Simulation summary

crystal; space group; system; theory; remark; result
CuAu-ordered GaAlAs2; P-4m2; interstitial Co, an ordered alloy; DD-RSH-CAM; "a lower state may be missing; a further charge may be stable; this method missed its lab check"; "maximum stable charge state, q_max 2 e; lowest stable defect charge state 0.00 e"
3C-SiC; F-43m; Sr on Si's site, charge +2, 2 unpaired electrons; PBEsol (partly with r2SCAN force constants) + T-matrix; "not checked against measurements; the defect's scattering is probably a little low; a charged defect's resonance can depend on the cell's size; leaves out scattering by the defect's spin or reorientation; from a small supercell, whose images affect the defect strongly"; frequency of the lowest phonon-scattering resonance, sharp or broad, determined from scattering phase shifts 1.8 THz
subsurface fluorine occupying an interstitial position in Al-terminated NiAl(100); -; the most weakly bound atom of an adsorbed layer of 4.5 F atoms/nm² (3 per cell), with the others left on the surface, most stable site up to 2.15 Å deep; BEEF-vdW on rescaled rev-vdW-DF2 geometries; "the same calculation in rev-vdW-DF2 missed its lab check on pure metals; metastable, as a structure with another adatom moved lies lower; reference state: metastable, as a structure with another adatom moved lies lower"; relative energy (on-surface fluorine taken as zero) 3.84 eV
hydroxylated h-La2O3(0001) with 10.0 OH/nm²; -; reaction O-H* + AlMe3 → O-AlMe2* + CH4 (first ligand exchange), 1.20 nm² cell; ωB97M-V//r2SCAN+rVV10; "not checked against measurements; other bonds change too"; "overall reaction energy, from separated reactants to separated products -3.23 eV; reaction energy to the adsorbed product state, referenced to the separated reactants, before desorption -3.47 eV; desorption energy of the gaseous product 0.23 eV"
oxidative attack of aqueous HO2⁻ on the Ga–P bond of the Ga(OH)2(H2O)–PH2 cluster model of GaP; -; 3 further explicit waters, etchant at 1 mol/L, multistep oxidation; ωB97M-V/SMD//B3LYP-D4; "this method missed its lab check; probably too high, as this functional overestimates saddles with a long O-O bond; the metal has fewer neighbors than in many solids, so may react far more easily than its film; the metal may hold too few waters; ωB97M-V's barriers on metals are below measured ones"; common logarithm of the transition-state theory (TST) rate per bond per second in 1 molar etchant at 25 °C -6.9
MoOI* dissociation to MoI* and O* on Mo/Si-terminated t-MoSi2(110); -; -; harmonic transition-state theory on r2SCAN+rVV10//rev-vdW-DF2; "the same calculation in rev-vdW-DF2 missed its lab check on barriers; the saddle has no imaginary mode on a rigid slab"; "log10 of the rate constant of the forward reaction in s⁻¹ at 200 °C -0.7; log10 of the rate constant of the forward reaction in s⁻¹ at 300 °C 1.6; log10 of the rate constant of the forward reaction in s⁻¹ at 400 °C 3.3; 300 °C reverse rate constant per site at unit coverages, log10(k/s⁻¹) 8.5"
fluorine substituting for oxygen in amorphous gallium zinc oxide with Ga:Zn = 2:1; -; at an O site originally bonded to Ga at 1.89 Å, Ga at 1.93 Å, Ga at 1.96 Å; HSE06; "a learned potential made the glass; not checked against measurements; one site in one model; one of its charges may have a lower form; includes a lasting rearrangement of the glass"; trap depth Ec − Et (+1/-1) -0.05 eV
gaseous IrH(MeCp)Br; -; -; ωB97X-D3(BJ); -; dipole moment 6.10 D
H_i at the SiO2/Al0.25Ga0.75N interface for both polarities of Al0.25Ga0.75N; -; 3.6 Å into the amorphous SiO2 from interface 1, the metal face, (0001), of Al0.25Ga0.75N against SiO2, bonded to 1 O at charge +1, bonded to 1 Si at charge -1; HSE06; "one site in one model; the defect moves or rebonds away from this site; not converged with the cell's size; its depth differs with its charge; this method missed its lab check; includes rebonding"; mass-weighted atomic displacement on charge capture or emission, ΔQ (+1/-1) 21.9 amu^½ Å
Si(100)-(2×1), with one H on each dimer atom; -; "O atom (in C4H10O2Sb; bonded to C and Sb; one of 2 alike) of the adsorbed product of the step Si-H* + Sb(OEt)3 → Si-Sb(OEt)2* + EtOH, coverage 0.85 per nm²"; HSE06 ΔSCF on r2SCAN+rVV10 geometries; "not checked against measurements; the product may have lower forms; less sure, as electrons probably drifted into a level that the hole pulls down"; core-level O 1s binding-energy shift (relative to O bonded to C and Sb in gaseous Sb(OEt)3) -1.32 eV
amorphous In-Zn mixed oxide with a molar In-to-Zn ratio of 5:1; -; "O atom (bonded to 3 In and 1 Zn; 3.01 Å from the defect) at interstitial H (charge -1; as a hydroxyl; nearest metals In at 2.6 Å, In at 3.0 Å, In at 3.0 Å, In at 3.3 Å and In at 3.3 Å)"; LAK on r2SCAN geometries; "such values missed their lab check; a learned potential made the glass; the structure isn't a minimum in HSE06; it may ionize in a larger cell; metals trap two of the electrons, and in HSE06 such forms are almost never as stable as charge +1; includes a lasting rearrangement of the glass"; ¹⁷O quadrupole coupling constant (C_Q) 1.28 MHz
clean amorphous HfO2 after addition of HF at 15.1 nm⁻²; -; recoil ejection of HfF3 from the surface, kick along the outward normal to the group HfF3 as a whole, which has 3 Hf-F bonds to the surface and whose Hf lies 1.54 Å below the highest atom, 1.19 nm² cell at 0 K, one trajectory after a recoil of 14.88 eV, the departing fragment being the kicked atoms with any ligands that hung on them, less any that have broken away; r2SCAN molecular dynamics; "may be off, as the trajectory didn't conserve energy well; a learned potential made the glass"; "rise of the leaving fragment at t = 131.8 fs 3.53 Å; rise of the leaving fragment at t = 154.3 fs 4.02 Å; rise of the leaving fragment at t = 178.3 fs 4.52 Å; rise of the leaving fragment at t = 200.8 fs 5.00 Å"
a free-standing (001) film of 6 cation layers cut from polar orthorhombic (Pca21) ZrO2; -; polar axis c, 1×2 cell, with 2 × (OH⁻ added on the positive face and H⁺ added on the negative face), doped with 1 N for O and 1 F for O per 53 Å² cell, dopants in the outermost cation layer at the polarization's negative face; one-shot HSE06 on r2SCAN+rVV10 orbitals and geometries; not checked against measurements; E_sol, N from HF and NH3, H2O given off 0.044 eV per N
gaseous SBr2; -; name: sulfur dibromide; binary-encounter-Bethe (BEB) theory on G0W0 levels//ωB97X-D3(BJ); not checked against measurements; E(σ_max) for electron-impact ionization 60 eV
(2×1) Ge(100) with one hydrogen atom chemisorbed on each atom of the surface dimers; -; etch step (*Ge)2(*GeH)Ge(OH) + H2O(g) + NH3(g) → (*Ge)(*GeH)Ge(OH)2 + *GeH + NH3(g) (H2O breaking the Ge-Ge back bond, with NH3 as the proton's relay), 1.28 nm² cell; transition-state theory on RPBE//r2SCAN+rVV10; "r2SCAN+rVV10 missed its lab check on barriers; a barrierless path may exist"; common logarithm of the rate coefficient in s⁻¹ for crossing the barrier from the adsorbed state at 25 °C -20.1
gaseous GeF4(py); -; name: tetrafluoro(pyridine)germanium; G0W0@ωB97X-D3(BJ)//ωB97X-D3(BJ); not checked against measurements; ionization energy of occupied level 26, counted from the highest, degenerate levels grouped 36.7 eV
amorphous Ga2O3; -; "Ga atom (neighbours O at 1.88, 1.89 and 1.90 Å; nearest metal Ga at 3.03 Å; 2.27 Å from the defect) with the most spin in its sphere at an O vacancy holding one H (charge 0; as H on metal; the missing O was bonded to 3 Ga; nearest metals Ga at 1.9 Å, Ga at 2.1 Å, Ga at 2.3 Å, Ga at 3.1 Å and Ga at 3.1 Å)"; r²SCAN; "not checked against measurements; a learned potential made the glass; this method's Ga and In couplings were 30 to 70% too small in two measured radicals; the isotropic part lacks core polarization; this form is never the stable one in HSE06"; "isotropic ⁶⁹Ga hyperfine interaction A_iso 3701 MHz; principal ⁶⁹Ga hyperfine coupling constant of smallest magnitude 3639 MHz; principal ⁶⁹Ga HFCC (middle in magnitude) 3642 MHz; largest-magnitude principal value of the ⁶⁹Ga hyperfine tensor 3823 MHz"
rutile SnO2; -; niobium-zinc pair (Nb(Sn)–Zn(Sn)), charge 0, spin 1/2, about Cs symmetry, nucleus: Sn with 6 O at 2.05 to 2.07 Å, 4.8 Å from the atom with the most spin, mean of 2 alike; r2SCAN on HSE06 geometries; -; site spin magnetisation (Voronoi-cell integration) 0.000 electrons
antipolar orthorhombic (Pbca) HfO2 with Lu on 6.25% of the cation sites and compensating vacancies on 1.56% of the O sites; -; clamped to the polar phase's (111) plane at -2% biaxial strain, in its own lowest orientation, one quasi-random Hf30Lu2O63 cell; LDA; not checked against measurements; "shortest axis of the pseudocubic unit cell 4.924 Å; middle pseudocubic lattice parameter 4.993 Å; long-axis lattice parameter of the pseudocubic cell 5.145 Å"
bare Cu(111); -; N atom (bonded to 2 C and Si) of intact adsorbed (di-sec-butylamino)silane, coverage 1.14 per nm²; r2SCAN on r2SCAN+rVV10 geometries; -; "net Bader charge of the nitrogen atom in the ground state -1.50 e; Q_Bader of N (final state, incl. core-hole charge) -1.31 e; gain in QTAIM electron population of the adsorbate due to the core hole (exaggerates the charge transfer) 0.61"
rocksalt-structured ZnO with substitutional Sn (4.17% of cation sites) and charge-compensating cation vacancies (4.17% of cation sites); -; stress-free, one quasi-random Zn44Sn2O48 cell; r²SCAN; the same calculation in r2SCAN+rVV10 missed its lab check; energy difference from the wurtzite phase, E − E_wurtzite 121.5 meV per formula unit
an O vacancy near the interface of amorphous HfO2 on amorphous Al2O3; -; 1.9 Å into the amorphous HfO2 from interface 1, at a site bonded to 3 Hf; TASK; "one site in one model; a metastable level in HSE06; the glass itself may hold the carrier; the defect moves or rebonds away from this site; a lower structure may be missing; the same calculation in HSE06 missed its lab check"; thermodynamic charge-state transition energy (+2/+1) measured from the valence band top of amorphous HfO2 5.27 eV
AlN; -; hafnium-hydrogen pair (Hf(Al)–H(i)), charge -1, spin 1/2, about C1 symmetry, nucleus: Hf with 1 H at 1.86 Å and 4 N at 2.03 to 2.15 Å, part of the defect and with the most spin; DD-PBE0 on HSE06 geometries; "hardly checked against measurements for such a metal; the orbital term is left out, and may be large; the isotropic part lacks core polarization"; "isotropic hyperfine coupling constant of ¹⁷⁷Hf 112 MHz; dipolar ¹⁷⁷Hf hyperfine coupling constant T (A∥ = a_iso + 2T) 24.0 MHz"
amorphous Ga-Zn mixed oxide with a molar Ga-to-Zn ratio of 1:5; -; "Zn atom (neighbours O at 1.86, 1.95, 1.96 and 2.10 Å; nearest metal Zn at 2.62 Å; 2.49 Å from the defect) at interstitial H (charge +1; as a hydroxyl; nearest metals Zn at 2.4 Å, Zn at 2.5 Å, Zn at 2.6 Å, Zn at 2.8 Å and Zn at 2.8 Å)"; r²SCAN; "such values missed their lab check; a learned potential made the glass"; "⁶⁷Zn quadrupole coupling constant (C_Q) 25.7 MHz; quadrupolar asymmetry parameter ηQ 0.52"
protonolysis reaction Si(NH2)(OCH3)3(g) + NH3(g) → Si(NH2)2(OCH3)2(g) + CH3OH(g); -; -; transition-state theory with Eckart tunneling on r2SCAN-D4//ωB97X-D3(BJ); the same calculation in ωB97M-V missed its lab check on rates; "log₁₀[k∞(100 °C)/(cm³ molec⁻¹ s⁻¹)] -28.4; log₁₀[k∞(200 °C)/(cm³ molec⁻¹ s⁻¹)] -25.5; log₁₀[k∞(300 °C)/(cm³ molec⁻¹ s⁻¹)] -23.6; log₁₀[k∞(400 °C)/(cm³ molec⁻¹ s⁻¹)] -22.2"
Ag; Fm-3m, no. 225; tungsten on a lattice site (W(Ag)); r²SCAN; -; "QTAIM atomic charge q(W) 0.60 e; atomic magnetic moment of tungsten 2.30 μB; shortest W-Ag interatomic distance 2.89 Å"
CH3C(CH3)O on the (111) surface of platinum; -; -; detailed balance with unit sticking on r2SCAN+rVV10//rev-vdW-DF2; the same calculation in rev-vdW-DF2 missed its lab check on binding energies; "base-10 logarithm of the desorption rate constant in s⁻¹ at 200 °C 8.0; base-10 logarithm of the desorption rate constant in s⁻¹ at 300 °C 9.5; base-10 logarithm of the desorption rate constant in s⁻¹ at 400 °C 10.5"
a-InGaZnO (In:Ga:Zn = 2:1:3); -; Zn atom (bonded to 4 O at 1.86 to 2.09 Å), defect-free, quenched sample 3; HSE06 on r2SCAN geometries; "such values missed their lab check; a learned potential made the glass"; ⁶⁷Zn quadrupole coupling constant (C_Q) -29.0 MHz
zinc blende AlN with In on 8.33% of the cation sites and La on 8.33% of the cation sites; -; stress-free, one quasi-random Al40In4La4N48 cell; r2SCAN+rVV10; -; volume per cation site 22.96 Å^3
MeOH adsorbed on α-cristobalite SiO2(101) with 4.9 Si-H per nm²; -; coverage 0.61 per nm², intact; ωB97M-V//r2SCAN+rVV10; not checked against measurements; adsorbate binding energy Eb (more negative = stronger binding) -0.34 eV
single Mg dopant replacing a host atom 2.3 Å under the Ru(10-11) surface; -; -; RPBE on rescaled rev-vdW-DF2 geometries; the same calculation in rev-vdW-DF2 missed its lab check on pure metals; "ΔE_sub (Mg from Mg(s), Ru to Ru(s)) 0.70 eV; segregation energy relative to the equivalent site 4.4 Å below the surface (negative if this site is favored) 0.12 eV"
GaN; -; iron-lithium pair (Fe(Ga)–Li(i)), charge +1, spin 5/2, about Cs symmetry, nucleus: N with 3 Ga at 1.94 to 1.95 Å and 1 Fe at 1.96 Å, 1.96 Å from the atom with the most spin, mean of 2 alike; HSE06; -; "¹⁴N isotropic hyperfine coupling constant 4.85 MHz; ¹⁴N anisotropic hyperfine constant b (A∥ = a + 2b) 1.01 MHz; ¹⁴N quadrupole coupling constant e²qQ/h -0.73 MHz; electric field gradient asymmetry parameter 0.10; site spin magnetisation (Voronoi-cell integration) 0.169 electrons; PAW-sphere s spin population of the atom 0.009 electrons"